tetragonal Ni5GaSb (P4/mmm, no. 123) / DFT (r2SCAN) / Ni 3d PDOS per atom integrated over occupied states 8.9 / occupied Ni 3d band center relative to the Fermi level -1.84 eV / Ga 4s PDOS per atom integrated over occupied states 1.3 / occupied Ga 4s band center relative to the Fermi level -7.72 eV / Ga 4p PDOS per atom integrated over occupied states 2.6 / occupied Ga 4p band center relative to the Fermi level -4.22 eV
Hf4NiCuSb2 (Pm) / DFT (r2SCAN) / minimum Ni–Sb interatomic distance 2.56 Å / minimum Cu–Sb interatomic distance 2.57 Å / minimum Hf–Ni interatomic distance 2.65 Å / minimum Hf–Cu interatomic distance 2.70 Å
trigonal KNiAsF6 (P3, no. 143) / hybrid DFT (HSE06) / calculated bandgap 5.53 eV
orthorhombic MgMn3Se4 (Pmn21, no. 31) / r²SCAN+rVV10 shifted to the HSE06 gap / energy at which direct absorption first reaches 1 per micrometre 3.22 eV / calculated onset energy in excess of the band gap Eg 0.04 eV / energy at which direct absorption first reaches 10 per micrometre 3.57 eV / direct optical absorption coefficient α at λ = 589 nm 0.00 per μm / photovoltaic efficiency limit of a 0.5 μm film from direct optical transitions 2.6 %